Computed values

formula, case, method, E_f [eV]
double perovskite strontium aluminum tantalate, "neutral Sr vacancy, 40-atom cell, chemical potentials of the pure elements", PET-OMat-S (machine-learned potential), 7.85